Calculations on TiTa2Ru4Al (space group R-3m) with r2SCAN meta-GGA yield a ΔE<sub>f</sub> of -0.72 eV atom⁻¹.

With HSE06 hybrid DFT, we obtain for a neutral gallium monovacancy (V<sub>Ga</sub>) in GaTi<sub>5</sub>Sb<sub>2</sub> (space group No. 140) (32-atom host supercell, chemical potentials taken from the elemental phases) (remark: doubtful: it includes the strain energy of another functional's geometry) a formation energy of 3.65 eV.

With vdW-DF-cx, we obtain for L10 IrTa a density of electronic states g(E) within roughly 0.4 eV on either side of the Fermi level of 0.747 states/eV per atom.

With BLYP, we obtain for ZnAg<sub>4</sub> (space group No. 12) (remark: doubtful: it includes the strain energy of another functional's geometry) a ΔE<sub>f</sub> of 0.06 eV atom⁻¹.

With r2SCAN meta-GGA, we obtain for neutral interstitial gallium (Ga<sub>i</sub>) in Ga<sub>2</sub>SrB<sub>2</sub>O<sub>7</sub> (space group No. 63) (48-atom host supercell, chemical potentials taken from the elemental phases) a formation energy of 4.91 eV.

With r2SCAN meta-GGA, we obtain for a neutral La-on-Au antisite in LaAuIn5 (space group P4/mmm) (28-atom cell, from the pure elements) a formation energy of 2.64 eV.

Calculations on In<sub>5</sub>TaTi<sub>6</sub> (space group No. 65) with PET-OMAD-S (machine-learned potential) yield a ΔE<sub>f</sub> of -0.17 eV atom⁻¹.

Calculations on a slab cut parallel to the (110) plane of AlGaPtSc (around 12 Å in thickness, indices relative to the ordered structure's axes, outermost Sc exchanged for Lu) with GGA-PBEsol yield a density of electronic states g(E) within roughly 0.2 eV on either side of the Fermi level of 0.483 states/eV per atom.

Calculations on IrAg<sub>2</sub>F<sub>6</sub> (space group No. 162) with r2SCAN meta-GGA yield a cell parameter a of 5.572 Å and a lattice parameter c of 4.920 Å.

With HSE06 hybrid DFT, we obtain for a substitutional silicon impurity at the aluminum site (Si<sub>Al</sub>) (site 1 of 4) in Al<sub>4</sub>Ga<sub>4</sub>N<sub>7</sub>As (space group No. 8) (1 of 8 replaced) a density of electronic states g(E) within roughly 0.4 eV on either side of the Fermi level of 0.071 states/eV per atom.

Calculations on MoNbN (space group No. 129) with GGA-PBEsol yield a lowest ω<sub>opt</sub>(Γ) (< 0 if imaginary) of 142.4 cm-1.

With rev-vdW-DF2, we obtain for tantalum trisulfide (space group No. 11) a density of electronic states g(E) within roughly 0.4 eV on either side of the Fermi level of 0.170 states/eV per atom.

Calculations on Al<sub>4</sub>PtNiCo<sub>10</sub> (space group No. 44) with N12 (remark: doubtful: it includes the strain energy of another functional's geometry) yield a mixing energy relative to Co<sub>5</sub>NiAl<sub>2</sub> and Co<sub>5</sub>PtAl<sub>2</sub> in the Amm2 structure of 2.728 meV atom⁻¹.

With DFT-LDA, we obtain for Ga6Al2P2SiSb5 (space group Amm2) (far pair) (remark: doubtful: it includes the strain energy of another functional's geometry) a pair binding energy (negative = bound) of 0.076 eV.

With GGA-PBEsol, we obtain for the (010) surface of Mg5Rh6Bi (space group Cmmm) (6.6 Å film) a work function φ of 4.39 eV.

Calculations on a (100)-oriented surface of Ga<sub>2</sub>In<sub>3</sub>P<sub>5</sub> (space group No. 119) (6.0 Å thin film) with sX-LDA yield an ionisation energy of 5.54 eV.